| Crystal | System | Method | Remark | log10 of the attempt frequency for reaction from the adsorbed state in s⁻¹ at 250 °C | log10 of the first-order rate constant for reaction of the adsorbed species, in s⁻¹, at 250 °C |
|---|---|---|---|---|---|
| bare (110) face of tungsten | reaction [C4H10O3P]H* + HfCl4 → [C4H10O3P]HfCl3* + HCl at a full inhibitor layer of butylphosphonic acid (bound by BuPO3H2 → PC4H10O3* + ½ H2; 5.4 per nm²), in-plane cell area 1.48 nm², pressure of the gas 10 Pa | transition-state theory on r2SCAN+rVV10 | not checked against measurements; from a constrained structure, not a true saddle; with estimated vibrations | 11.8 | -17.8 |
| amorphous Si3N4 film surface with NH2 and NH site densities of 4.3 and 4.3 nm⁻², respectively | reaction [C2H3O2]* + HfCl4 → Cl* + [C2H3O2]HfCl3 at a full inhibitor layer of acetic acid (bound by AcOH + NH2* → C2H3O2* + NH3; 4.3 per nm²), less one molecule per cell,, in-plane cell area 1.16 nm², pressure of the gas 10 Pa | transition-state theory on r2SCAN+rVV10 | not checked against measurements; its edge-sharing tetrahedra may be unusually reactive; one patch of a glass that a learned potential made; the slab has a lower form; with estimated vibrations | 13.1 | -10.2 |
| bare (0001) face of ruthenium | reaction SiMe3Cl → SiC2H6* + CH3* + Cl* (SiMe3Cl = chlorotrimethylsilane), in-plane cell area 1.01 nm², pressure of the gas 10 Pa | transition-state theory on r2SCAN+rVV10 | this method missed its lab check on sticking probabilities; with estimated vibrations | 12.1 | 6.3 |
| dried amorphous SiO2 with 1.4 × 10¹⁴ free OH/cm² and strained, exposed surface Si | reaction GeCl4 → GeCl3* + Cl*, in-plane cell area 1.45 nm², pressure of the gas 10 Pa | transition-state theory on r2SCAN+rVV10 | this method missed its lab check on sticking probabilities; one patch of a glass that a learned potential made; the slab has a lower form; with estimated vibrations | 11.7 | 7.1 |